We ran HSE on K$_2$NaAlAs$_2$ in Ibam and found that its calculated band gap E$_g$ is 1.86 eV.
We ran r²SCAN on TlCu$_2$S$_2$ in I4/mmm and found that its calculated band gap E$_g$ is 0.00 eV.
We ran r2SCAN+U on CoPO$_4$ in Cmcm and found that its calculated band gap E$_g$ is 1.39 eV.
We ran GGA-PBE on Ta$_3$MoB$_4$ in Pmm2 and found that its calculated band gap E$_g$ is 0.00 eV.
When InF$_3$ in R$\bar{3}$c is calculated with HSE, the calculated band gap E$_g$ is 6.46 eV. In experiments on InF3 (R-3c), the band gap is 8.2 eV.
We ran G0W0 with spin-orbit coupling on Sr2AlSbO6 in Fm-3m and found that its calculated band gap E$_g$ is 5.07 eV.
We ran HSE on Cs$_2$CuTaS$_4$ in Fddd and found that its calculated band gap E$_g$ is 3.39 eV.
We ran r2SCAN+rVV10 on ordered LiIn$_{0.5}$Al$_{0.5}$Se$_2$ in Pc and found that its calculated band gap E$_g$ is 2.73 eV.